Formula & Symmetry & Functional & Relative energy of the rutile form [meV per atom] \\
\hline
fluorite-type niobium dihydride & - & r2SCAN meta-GGA & 240 \\
In2Pd & Fm-3m & r2SCAN meta-GGA & 181 \\